DFT results

SnPbSi (tin lead silicide) (P3m1, No. 156)
functional: HSE06
wavenumber of the lowest-lying optical phonon at the Brillouin zone centre (negative if imaginary): 27.15 1/cm

Sr2IrH5 (I4mm), +3.6% uniaxial strain along [001], other dimensions held
functional: PBEsol+D3(BJ)
wavenumber of the lowest-lying optical phonon at the Brillouin zone centre (negative if imaginary): 115.1 1/cm

MnGaSi (manganese gallium silicide) (I4/mmm, No. 139)
functional: r2SCAN
remark: doubtful
wavenumber of the lowest-lying optical phonon at the Brillouin zone centre (negative if imaginary): 91.86 1/cm

HgZn7S6Te2 (P3m1), +2% biaxial strain in the (0001) plane
functional: r2SCAN
wavenumber of the lowest-lying optical phonon at the Brillouin zone centre (negative if imaginary): 21.62 1/cm
κl,avg (300 K): 3.024 W/(m K)
κL (⊥ c, 300 K): 3.713 W/(m K)
average lattice thermal conductivity of the isotopically pure crystal at 300 K: 3.096 W/(m K)